Computed values

LAK on r2SCAN geometries predicts that an In atom (bonded to 6 O; 3.53 Å from the defect) at interstitial H (charge -1; as a hydroxyl; nearest metals In at 2.6 Å, In at 3.0 Å, In at 3.0 Å, In at 3.3 Å and In at 3.3 Å) in amorphous In-Zn-O with In:Zn = 5:1 (remark: such values missed their lab check, which had only other elements; a learned potential made the glass; the structure isn't a minimum in HSE06; it may ionize in a larger cell; metals trap two of the electrons, and in HSE06 such forms are almost never as stable as charge +1; includes a lasting rearrangement of the glass) has a ¹¹⁵In quadrupolar coupling constant C_Q of -174 MHz.

r2SCAN ΔSCF on r2SCAN+rVV10 geometries predicts that a Hf atom (in C6H18HfN3; bonded to 3 N, and to 3 O of the surface) of the adsorbed product of the step O-H* + Hf(NMe2)4 → O-Hf(NMe2)3* + HNMe2 on hydroxylated monoclinic ZrO2(001), with 7.5 bridging OH per nm² (coverage 0.93 per nm²) (remark: not checked against measurements; the product may have lower forms; less sure for a transition metal in a compound) has a change in hafnium 4f7/2 binding energy from Hf bound to 4 N in tetrakis(dimethylamino)hafnium gas of 0.22 eV, an initial-state Hf 4f7/2 CLS referenced to Hf bonded to 4 N in Hf(NMe2)4 vapor of 1.12 eV and a core-hole screening contribution to the Hf 4f7/2 BE shift, referenced to Hf bonded to 4 N in gaseous tetrakis(dimethylamino)hafnium of -0.90 eV.

RPBE on r2SCAN geometries predicts that Rh on Si's site in NiSi2 [Fm-3m] (rich limits set by the pure elements or spontaneous vacancies, ignoring other compounds) (remark: not checked against measurements; may not be converged with the cell's size) has a dissolution energy of Rh from bulk Rh (Ni-rich) of -1.24 eV and a dissolution energy of Rh from bulk Rh (Si-rich) of -0.77 eV.

RPBE gives AlTi2N [P63/mmc, hexagonal] (MAX phase, (10-10)[-12-10] shear, other stresses relaxed) a true shear stress at a shear strain of 21% of 19.0 GPa, a true shear stress at a shear strain of 24.5% of 19.9 GPa, a true shear stress at a shear strain of 26.2% of 19.9 GPa and a true shear stress at a shear strain of 28% of 16.5 GPa.

HSE06 predicts that interstitial Ar in calcium fluoride (CaF2) [Fm-3m, cubic] (atoms exchanged with reservoirs of the pure elements) (remark: a lower state may be missing; not checked against measurements) has a defect formation energy at mid-gap of 3.74 eV, a most stable charge state with the Fermi level at midgap of 0.00 e and a charge-state 0 formation energy (E_F at the VB maximum) of 3.74 eV.

r2SCAN+rVV10//rev-vdW-DF2 gives the reaction Co(iPr-dad)2* → Co(CH3CH(CH3)NCHCNCH(CH3)CH3)(iPr-dad)* + H* on Si-terminated CoSi2(111) precovered with 0.7 iPr-dad per nm² (1.49 nm² cell, iPr-dad: 1,4-diisopropyl-1,4-diazabutadiene) (remark: the same calculation in rev-vdW-DF2 missed its lab check on clean surfaces' barriers) a barrier height from the adsorbed reactant to the transition state of 1.26 eV and a ΔE_TS relative to the clean surface (gas-phase reference for both) of 0.43 eV.

PBEsol predicts that vanadium nitride (VN) [Fm-3m, cubic] (tensile loading in the [100] direction, uniaxial stress state) (remark: not checked against measurements; in r2SCAN the structure is unstable, or nearly so, even before it's strained; earlier instabilities weren't tested) has a critical engineering strain ε_c at peak tensile stress of 15 %.

PBEsol gives Th diffusion along the Σ3(112)[1-10] symmetric tilt GB in fcc Ir (remark: the same calculation in r2SCAN missed its lab check) an E_seg relative to the most stable bulk Ir site (negative = bound) of -1.93 eV.

r2SCAN gives a Ga atom (bonded to 4 O; 3.92 Å from the defect) at an O vacancy holding one H (charge -1; as H on metal; the missing O was bonded to 3 In and 1 Ga; nearest metals Ga at 1.5 Å, In at 2.4 Å, In at 2.4 Å, In at 2.5 Å and Ga at 3.6 Å) in amorphous In-Ga-O with In:Ga = 1:1 (remark: such values missed their lab check; a learned potential made the glass; it may ionize in a larger cell; metals trap two of the electrons, and in HSE06 such forms are almost never as stable as charge +1) a gallium-71 quadrupolar coupling C_Q of 18.2 MHz and a η_Q of 0.24.

RPBE on r2SCAN+rVV10 geometries gives a ferroelectric Pca2_1 HfO2(001) film sandwiched between Ti-terminated TiN(111) electrodes under short-circuit conditions (8 cation planes thick, rock-salt TiN strained to fit the film, abrupt single-domain model, polarization counted from cubic fluorite, with 1/2 F added for each outermost cation at its top interface, polarized away from the top interface) (remark: not checked against measurements) a shift in the top-electrode electron injection barrier, referenced to the stoichiometric interface of 0.18 eV.

HSE06 predicts that interstitial H in cuprite cuprous oxide (spin-polarized, total moment 0 μB at charge state +1 and 1 μB at charge state 0, not the lowest-energy structure but a metastable one at charge state 0) (remark: such values missed their lab check) has a relaxation energy in charge state +1, from the equilibrium geometry of charge state 0 of 0.58 eV.

PBEsol on HSE06 geometries predicts that Ge replacing Si neighboring vanadium replacing Si in 4H-silicon carbide [P63mc, hexagonal] (4H polytype, charge 0, spin 1/2, on the hexagonal site of Si and the quasi-cubic site of Si, about Cs symmetry, nucleus: Ge with 4 C at 1.95 to 1.97 Å, part of the defect, 3.14 Å from the atom with the most spin) (remark: the isotropic part lacks core polarization) has an isotropic component of the germanium-73 hyperfine tensor of -0.47 MHz and a b(⁷³Ge) (hyperfine tensor with A∥ = a + 2b) of 0.19 MHz.

PBEsol on HSE06 geometries gives the Fe-Mg pair (Fe_Ga–Mg_Ga) in α-gallium nitride (net charge 0, S = 2 spin state, roughly Cs-symmetric) a summed spin population Σρ(Fe) of 3.19 electrons, a summed spin population Σρ(Ga) of 0.17 electrons, a summed spin population Σρ(Mg) of 0.00 electrons and a summed spin population Σρ(N) of 0.63 electrons.

HSE06 predicts that Zn on Ga's site next to a vacancy of As in zinc-blende GaAs [F-43m] (charge +1, spin 1/2, about Cs symmetry, nucleus: Ga with 3 As at 2.40 to 2.41 Å, 4.24 Å from the atom with the most spin, mean of 2 alike) (remark: this charge is never the stable one; the isotropic part lacks core polarization) has a gallium-69 hyperfine parameter along the principal axis of weakest coupling of 6.36 MHz, a ⁶⁹Ga principal hyperfine coupling constant (second largest in magnitude) of 6.64 MHz and a ⁶⁹Ga A-tensor eigenvalue of largest magnitude of 48.7 MHz.

DD-PBE0 on r2SCAN geometries predicts that an extra Ta atom in organosilicate glass (SiCOH) with CH2 as a quarter of its bridges (mean over cells' lowest sites) (remark: not checked against measurements; the glass is a bond-switching model) has a (+3/+2) level relative to the valence band maximum of 1.79 eV, a (+2/+1) level relative to the valence band maximum of 3.05 eV and a (+1/0) level relative to the valence band maximum of 4.41 eV.

PW6B95-D3(BJ)//ωB97X-D3(BJ) gives the product complex of the vapor-phase ligand redistribution WBr5 + Al(CH3)3 → W(CH3)Br4 + Al(CH3)2Br (in the doublet electronic state) (remark: not checked against measurements; strong spin-orbit coupling is left out) a ΔH(298 K) relative to separated reactants of -149.6 kJ mol⁻¹.

DD-PBE0 on r2SCAN geometries predicts that an Rh atom inserted into amorphous SnO2 (E_F = E_CBM − E_g/2) (remark: not checked against measurements; a learned potential made the glass; charge or spin leaves the guest in some cells; an electronic state is unsure; this method may prefer other sites) has a most stable charge state of 3 e.

HSE06 predicts that Ag on Ti's site in tetragonal SrTiO3 [I4/mcm] (charge -2, spin 1/2, about Ci symmetry, nucleus: Ti with 6 O at 1.84 to 2.01 Å, 3.89 Å from the atom with the most spin, mean of 2 alike) (remark: hardly checked against measurements for such a metal; some of the distortion may be the host's own) has a smallest-magnitude principal value of the ⁴⁷Ti hyperfine tensor of -7.95 MHz, a principal titanium-47 hyperfine parameter of intermediate magnitude of -8.02 MHz, a principal value of A(⁴⁷Ti) with the largest magnitude of -12.8 MHz and a core-polarization contribution to the ⁴⁷Ti isotropic hyperfine coupling of 1.15 MHz.

HSE06 predicts that a Si dangling bond (backed by two Si and one O) near the interface of HfSiO4 on Si(001) (0.7 Å into the Si from interface 1, the upper (001) face of Si against HfSiO4, total charge 0, reaction: among the atoms of Si• + HCl, a step that breaks O-Hf and O-H and forms Si-H and Si-Cl) (remark: one path at one site in one model; not checked against measurements) has a FS energy referenced to the separated reactants, neutral dangling bond and gas-phase HCl of 0.04 eV.

HSE06 predicts that C on O's site next to Zr on Hf's site in monoclinic HfO2 [P21/c] (charge -1, spin 1/2, on the O site with 4 Hf at a mean 2.20 Å, about C1 symmetry, nucleus: O with 4 Hf at 2.15 to 2.23 Å, 2.68 Å from the atom with the most spin) (remark: this charge is never the stable one) has a ¹⁷O A-tensor eigenvalue of smallest magnitude of -6.17 MHz, an intermediate-magnitude principal value of the ¹⁷O hyperfine tensor of -6.33 MHz, a largest-magnitude principal value of the ¹⁷O hyperfine tensor of -22.4 MHz and a core-polarization contribution to the ¹⁷O isotropic hyperfine coupling constant of 4.02 MHz.

HSE06 + transition-state theory with a kT/h prefactor gives a C adatom with one dangling bond and three Si back-bonds, positioned over a second-layer C, near the 4H-SiC/nitrided SiO2 interface on the polar faces (0.5 Å into the amorphous SiO2 from interface 1, the Si face, (0001), of 4H-SiC against nitrided SiO2, total charge -1, reaction: C-H + H in a bond of the channel → bare C + H2) (remark: one path at one site in one model; the bonds that change differ from those named; a lower spin state wasn't relaxed; this method missed its lab check) a base-10 logarithm of the zero-point-corrected forward rate in s⁻¹ at 125 °C of -40.3, a base-10 logarithm of the zero-point-corrected forward rate in s⁻¹ at 400 °C of -18.4, a zero-point-corrected log10 of the reverse reaction rate in s⁻¹ at 125 °C of 3.0 and a zero-point-corrected log10 of the reverse reaction rate in s⁻¹ at 400 °C of 7.3.

PBEsol on r2SCAN geometries predicts that Re_W in a-W4N (arithmetic mean over sites) (remark: not checked against measurements; a learned potential made the glass; sites were chosen for an easy hop of the host's atom) has an E_m into a neighbouring V_W of 0.84 eV.

r2SCAN gives V migration by the interstitial mechanism in BN [F-43m] (path: the lowest for long-range travel, charge +2) (remark: a change of spin could lower the barrier; a rival form or path lies close; a doubtful electronic state; it may have changed its form; not checked against measurements) a diffusion barrier with -2% equibiaxial strain applied in the (001) plane (most favourable orientation) of 1.974 eV and a lowest migration barrier over all orientations with uniaxial stress along [110] giving +1% strain of 2.268 eV.

r2SCAN+rVV10 on rescaled r2SCAN geometries gives Cl at a vacancy trap on the C sublattice of tungsten carbide (WC) [P-6m2, hexagonal] (Cl neighboring 6 W and 8 C, vacancy creation included, reference states: Cl2(g) for added Cl, elemental carbon for removed C) (remark: not checked against measurements) a solution energy without ZPE correction of 3.07 eV and an E_sol incl. r2SCAN ZPE of 3.13 eV.